Simulation summary

compound & space group & system & functional & remark & result \\
\hline
GaP & F-43m & interstitial Ni at the P core of the 30° Shockley partial, Burgers vector 1/6⟨112⟩, line along ⟨110⟩, glide plane (111), core structure: glide set, with its core atoms paired along the line, one defect per 15.4 Å of line & r²SCAN & not checked against measurements & +1/0 charge-state transition energy in the bulk crystal, away from the dislocation, referenced to the bulk valence band edge 0.22 eV \\
hcp-Ru STGB (10$\bar{1}$3)[1$\bar{2}$10] with Zn solute & - & areal solute density 1/0.67 nm⁻² & GGA-PBEsol & the same calculation in r2SCAN missed its lab check & segregation energy at the most stable site, relative to a substitutional site in bulk Ru (negative = favorable segregation) -0.67 eV \\
wurtzite GaN & P63mc & Ge on N's site, in its lowest form at each charge & HSE & not checked against measurements & P$_{min}$ (q = +1, E$_F$ at VBM), lowest principal value of the elastic dipole tensor P$_{ij}$ (P > 0 for expansion) 19.9 eV; P$_2$ (principal elastic dipole components ordered P$_1$ ≤ P$_2$ ≤ P$_3$, positive = expansive), q = +1, E$_F$ = E$_{VBM}$ 19.9 eV; highest elastic dipole principal value for the defect with charge +1, Fermi level at the top of the valence band (expansion positive) 27.2 eV \\
surface-hydroxylated α-Al$_2$O$_3$(0001) with bridge-bonded OH at an areal density of 15.3 nm⁻² & - & band of the O-H stretch of hydrogen-bonded OH bonded to two Al (the higher in wavenumber of 2 such; 2 modes per cell) at the reacting site after the step O-H* + O-MoF5* → (O)2MoF4* + HF (earlier: MoF6 binds at O-H and loses F as HF), cell area 1.4 nm² & GGA-PBEsol & the product may have lower forms & mean length of the bonds involved in the stretch 0.984 Å \\
hydrolysis of the Si–C bond in Si(CH$_2$SiH$_3$)(OH)$_2$-CH$_2$SiH$_3$ (a cluster model of SiC or SiCO) by water in aqueous solution & - & extra explicit H2O: 3, medium: pure water, mechanism: direct with no adduct & r2SCAN-D4/SMD//B3LYP-D4 & this method missed its lab check & Gibbs energy of activation at 25 °C taken as the largest increase from the reactants or any preceding minimum 172.7 kJ/mol; base-10 logarithm of the per-bond Eyring rate (s⁻¹) in neat water at 25 °C -17.5 \\
H-covered Si(001)-2×1, strained by −3.0% in its plane & - & reaction H* + H* → H2(g) (recombinative desorption) at neighbouring atoms of two dimers in one row (Si-H and Si-H), 2.22 nm² cell & rev-vdW-DF2//r2SCAN+rVV10 & r2SCAN+rVV10 missed its lab check on barriers & activation energy 2.11 eV; reverse reaction barrier relative to the adsorbed product state -0.09 eV; energetic span δE, max(E$_j$ − E$_i$) with state j after state i, desorption included 2.28 eV \\
HfO$_2$ (polar orthorhombic, Pca2_1) co-doped with Gd on 3.12% and Sc on 3.12% of cation sites, with charge-compensating vacancies on 1.56% of the O sublattice & - & σ = 0, Hf$_{30}$GdScO$_{63}$ SQS (one configuration), monodomain, direction 1 = longest axis, direction 3 = +P defined from the fluorite structure & r²SCAN & not checked against measurements & C11 369 GPa; C22 398 GPa; C33 399 GPa; C23 132 GPa; C13 111 GPa; C12 144 GPa \\
InGaZnO$_4$:Zr (R3m) at a doping concentration of 4.9×10²⁰ cm⁻³ (4% of Ga replaced) & - & layered Ga/Zn ordering, periodically repeated neutral impurities, r2SCAN lattice of the pure host crystal, spin-orbit coupling not included & LAK on r2SCAN geometries & not checked against measurements & number of free electrons per dopant atom 1 \\
an extra Ru atom in hydrogenated amorphous silicon carbonitride (SiCN:H) with 21% H & - & Fermi level at mid-gap & r2SCAN+rVV10 on r2SCAN geometries & not checked against measurements; the glass is a bond-switching model; the guest binds to a flaw of the glass in some cells & q of the most stable charge state 0.00 e \\
Zn-O bond cleavage in Zn(OH)(H$_2$O)$_2$-OIn(OH)$_2$(H$_2$O) (a cluster model for In, Ga, Zn or Sn oxides such as IGZO or ITO) by HF$_2$⁻ in aqueous solution & - & 1 M etchant, 3 more waters treated explicitly, bond from the metal to the incoming group forms first & ωB97M-V/C-PCM//B3LYP-D4 & this method missed its lab check; the metal has fewer neighbors than in many solids, so may react far more easily than its film; the metal may hold too few waters; ωB97M-V's barriers on metals are below measured ones; forms with a further bridge, which can be much lower, were left out & Gibbs energy of activation at 25 °C taken as the largest increase from the reactants or any preceding minimum 35.6 kJ/mol; log10 of the per-bond transition state theory rate in s⁻¹ at 25 °C in 1 M etchant 6.6 \\
COOH(a) → CO$_2$(a) + H(a) on NiAl(110)-Al/Ni & - & - & harmonic transition-state theory on optB88-vdW//rev-vdW-DF2 & the same calculation in rev-vdW-DF2 missed its lab check on barriers & log10 of the rate constant of the forward reaction in s⁻¹ at 200 °C 4.3; log10 of the rate constant of the forward reaction in s⁻¹ at 300 °C 5.7; log10 of the rate constant of the forward reaction in s⁻¹ at 400 °C 6.7; log10 of the backward rate constant in site⁻¹ s⁻¹ at 300 °C and unit coverages 1.2 \\
Al-Sc compound Al$_3$Sc & Pm$\bar{3}$m & free-standing 0.72 nm thick (110) film, conduction along [001] at 300 K, 5 layers of atoms, each face ending in aluminum & RPBE on rescaled r2SCAN geometries & not checked against measurements & ballistic-limit G/W (chemical potential shift Δμ = -0.2 eV) 6.27 G₀/nm; ballistic-limit G/W (chemical potential shift Δμ = -0.1 eV) 7.13 G₀/nm; ballistic-limit G/W (chemical potential shift Δμ = +0.1 eV) 7.91 G₀/nm; ballistic-limit G/W (chemical potential shift Δμ = +0.2 eV) 8.03 G₀/nm \\